r2SCAN meta-GGA run on La₂SbN (space group P2₁/m, No. 11) finished: modulus of elasticity in shear = 28 GPa, E-modulus = 72 GPa
r2SCAN meta-GGA run on Pt2GaGe (space group P21/m) finished: modulus of elasticity in shear = 62 GPa, E-modulus = 165 GPa
r2SCAN meta-GGA run on W₂TeSe₃ (space group R3m, No. 160) finished: modulus of elasticity in shear = 23 GPa, E-modulus = 56 GPa
r2SCAN meta-GGA run on Hf₃Os₂Pd₂ (space group I4/mmm, No. 139) finished: modulus of elasticity in shear = 95 GPa, E-modulus = 249 GPa
r2SCAN meta-GGA run on LuW2Mo (space group P4/nmm) finished: modulus of elasticity in shear = 73 GPa, E-modulus = 188 GPa
r2SCAN meta-GGA run on inverse perovskite Sr₃GeO (space group Pnma, No. 62) finished: modulus of elasticity in shear = 36 GPa, E-modulus = 86 GPa
r2SCAN meta-GGA run on SrCaEr6Ir14Si14 (space group P4mm) finished: modulus of elasticity in shear = 86 GPa, E-modulus = 205 GPa
r2SCAN meta-GGA run on Ba₃SrGe₂ (space group Pmc2₁, No. 26) finished: modulus of elasticity in shear = 14 GPa, E-modulus = 36 GPa
r²SCAN+rVV10 run on BaAc₅Sb₂Te₄ (space group P4/mmm, No. 123) finished: modulus of elasticity in shear = 27 GPa, E-modulus = 68 GPa
r2SCAN meta-GGA run on CaYAlO4 (space group Pnma) finished: modulus of elasticity in shear = 66 GPa, E-modulus = 170 GPa
r²SCAN+rVV10 run on AgGaTeS (space group Cc, No. 9) finished: modulus of elasticity in shear = 18 GPa, E-modulus = 49 GPa
r2SCAN meta-GGA run on Sc₃IrIn₅ (space group P-62m, No. 189) finished: modulus of elasticity in shear = 40 GPa, E-modulus = 103 GPa
r²SCAN+rVV10 run on SrCa₂GeI₂ (space group C2/m, No. 12) finished: modulus of elasticity in shear = 13 GPa, E-modulus = 34 GPa
r2SCAN meta-GGA run on Na5AuO3 (space group Ibam) finished: modulus of elasticity in shear = 30 GPa, E-modulus = 76 GPa
r²SCAN+U run on Co₅MnAu₆O₁₂ (space group C2/m, No. 12) finished: modulus of elasticity in shear = 59 GPa, E-modulus = 160 GPa
r²SCAN+rVV10 run on LaAlN₂ (space group I-42d, No. 122) finished: modulus of elasticity in shear = 62 GPa, E-modulus = 162 GPa
r2SCAN meta-GGA run on Zn2Si5O12 (space group C2) finished: modulus of elasticity in shear = 30 GPa, E-modulus = 74 GPa
r2SCAN meta-GGA run on ZnSn3O7 (space group P-1) finished: modulus of elasticity in shear = 74 GPa, E-modulus = 194 GPa
r2SCAN meta-GGA run on Lu₂O₂(CO₃) (space group Cmcm, No. 63) finished: modulus of elasticity in shear = 59 GPa, E-modulus = 156 GPa
r2SCAN meta-GGA run on VW₂Ni₄Pt₂ (space group Immm, No. 71) finished: modulus of elasticity in shear = 114 GPa, E-modulus = 300 GPa
r²SCAN+rVV10 run on Cs₂TlYI₆ (space group P2₁/c, No. 14) finished: modulus of elasticity in shear = 5 GPa, E-modulus = 14 GPa
r2SCAN meta-GGA run on TaCu₇P₄ (space group P-43m, No. 215) finished: modulus of elasticity in shear = 53 GPa, E-modulus = 140 GPa
r2SCAN meta-GGA run on MgAl3SnN5 (space group C2221) finished: modulus of elasticity in shear = 99 GPa, E-modulus = 251 GPa
r²SCAN+rVV10 run on CsRbNi₁₂In₁₄ (space group R3m, No. 160) finished: modulus of elasticity in shear = 33 GPa, E-modulus = 81 GPa